SG4 gives the (110) surface of NH4At (space group P-43m) (12.3 Å film) a VBM depth below vacuum of 4.8 eV. r2SCAN gives a neutral vacancy on the In sublattice (V_In) in a sheet of InCrS3 (20-site supercell) (remark: doubtful) a VBM depth below vacuum of 6.6 eV. r2SCAN predicts that a neutral F vacancy (site 1 of 3) in a sheet of MgSb2F8 (33-atom cell) (remark: doubtful) has a VBM depth below vacuum of 4.5 eV. r2SCAN predicts that the (10-10) surface plane of 2H-copper aluminum dioxide (4.9 Å thick) has a VBM depth below vacuum of 4.8 eV. HSE06@PBE gives the (11-20) surface plane of Zn3S2Se (space group P3m1) (3.9 Å thick) a VBM depth below vacuum of 6.8 eV. LDA gives the (001) surface plane of Pb5Sn2Se7 (space group C2/m) (9.5 Å thick) a VBM depth below vacuum of 4.8 eV. PBEsol gives the (101) surface plane of tetragonal thallium monosulfide (space group I4/mcm) (10.2 Å thick) a VBM depth below vacuum of 4.8 eV. LDA predicts that the (101) surface plane of AuGaSe2 (space group P4_2/m) (8.8 Å thick) has a VBM depth below vacuum of 6.1 eV.